According to rev-vdW-DF2, surface decomposition of CH₂CHCCH* to CHCHCCH* + H* on the Al termination of θ-CuAl₂(001) (remark: not checked against measurements) has a reaction energy with each species adsorbed separately of 0.48 eV.

According to r2SCAN + T-matrix, Si substituting for Sb (Si_Sb) in AlSb (in the q = -1 charge state) (remark: not checked against measurements; the defect's scattering is probably a little low; a weak resonance can come from the cell's size) has a resonant frequency of phonon–defect scattering of 3.1 THz.

According to scalar-relativistic r2SCAN, a neutral Te atom interacting with a neutral La atom in vacuum (lowest-energy electronic solution found) has an ε_HOMO(R = 0.35 Å) of -3.88 eV, an ε_HOMO(R = 0.4 Å) of -3.24 eV, an ε_HOMO(R = 0.45 Å) of -4.30 eV, an ε_HOMO(R = 0.5 Å) of -6.49 eV, an ε_HOMO(R = 0.6 Å) of -5.81 eV and an ε_HOMO(R = 0.7 Å) of -4.68 eV.

According to transition-state theory on HSE06-D3(BJ)//r2SCAN+rVV10, the reaction Ru(acac)2(CO)2 → Ru(acac)(CO)2* + acac* (Ru(acac)2(CO)2 = bis(acetylacetonato)dicarbonylruthenium) on a-WO₃ with 4.1 OH/nm² (W native oxide model) (1.46 nm² supercell, gas pressure 10 Pa) (remark: r2SCAN+rVV10 missed its lab check on sticking probabilities; one patch of a glass that a learned potential made; the product can fall back, so it assumes a further step that takes 1 s; with estimated vibrations) has a log10 of the net rate per site in s⁻¹ at 150 °C, ignoring competing reactions of -16.2, a log10 of the net rate per site in s⁻¹ at 250 °C, ignoring competing reactions of -16.1, a log10 of the net rate per site in s⁻¹ at 350 °C, ignoring competing reactions of -16.1 and a log10 of the net rate per site in s⁻¹ at 450 °C, ignoring competing reactions of -16.1.